Calculated properties

Task: estimate the HSE06 hybrid DFT result for Fe2Co (space group P-3m1, trigonal) (+3% isotropic strain within the (0001) plane).
Answer: density of states within about 0.2 eV of the Fermi level 0.360 states/eV per atom, spin polarisation near the Fermi level -41.27 %, largest spin moment on one atom 3.189 μB, energy relative to the unstrained cell 22.95 meV/atom and mean in-plane stress, positive in tension 9.527 GPa

Q: What does GGA-PBEsol give for Na2LiRhH6 (space group P-3m1) (-0.8% biaxial strain in the (0001) plane)?
A: The calculated band gap is 2.73 eV.

Task: estimate the MVS result for Mg3Pd6Ag2Au (space group C2/m, monoclinic) (ε_biax = +1.6% in the (001) plane, all other strains zero).
Answer: density of states within about 0.4 eV of the Fermi level 0.299 states/eV per atom

Task: estimate the HSE06 hybrid DFT result for YPb2 (space group Cmcm, orthorhombic) (-0.75% isotropic strain within the (100) plane).
Answer: calculated band gap 0.00 eV

Q: What does rev-vdW-DF2 give for CsRbCd2P2 (space group P4mm, tetragonal) (+0.8% isotropic strain within the (001) plane)?
A: The volume is 29.3 Å³ per atom.

Q: What does PET-OMAD-S (machine-learned potential) give for hcp Sc (space group P63/mmc)?
A: The elastic constant C44 is 25.98 GPa, the highest zone-centre vibration of the computed cell is 198.3 cm⁻¹, the Poisson's ratio (Hill average) is 0.278, the longitudinal speed of sound in a polycrystal is 5.096 km/s, the transverse speed of sound in a polycrystal is 2.826 km/s and the elastic Debye temperature is 326.6 K.
Experiment gives it a C44 of 27.2 GPa (α, close-packed hexagonal, single crystal, 300 K), a Poisson's ratio of 0.279 (α), a longitudinal speed of sound of 5.57 km/s, a transverse speed of sound of 3.07 km/s and a Debye temperature of 346 K (calorimetric).

Q: What does SevenNet-0+D3(BJ) (machine-learned potential) give for Li4BaP2 (space group R-3m)?
A: The bulk modulus is 37 GPa.

Task: estimate the HSE06+D3(BJ) result for LiSe3S5 (space group P1, triclinic).
Answer: volume 20.9 Å³ per atom